First-principles data

ωB97M-V/SMD//B3LYP-D4 with no outer waters predicts that the [YF4(OH)(H2O)2]²⁻ dianion in the aqueous phase (pentagonal bipyramid, 2S+1 = 1) has an Y charge in Knizia's intrinsic atomic orbital scheme of 1.37 e, an average IAO charge per F ligand of -0.69 e, an IAO group charge averaged over the water ligands of 0.04 e, a net IAO charge on coordinated hydroxide of -0.67 e and a net atomic charge of the most positive H from IAO population analysis of 0.415 e. ωB97M-V/SMD//B3LYP-D4 with no outer waters gives aqueous [Y(HO2)2(OH)(H2O)3] (distorted dodecahedral, singlet, ligand bound by 2 O and 2 OH, protonated at coordinated O ×2; ligand, in any protonation state: peroxide) an Y charge in Knizia's intrinsic atomic orbital scheme of 1.37 e, an average IAO charge per HO2 ligand of -0.58 e, an IAO group charge averaged over the water ligands of 0.14 e, a net IAO charge on coordinated hydroxide of -0.62 e and a net atomic charge of the most positive H from IAO population analysis of 0.432 e.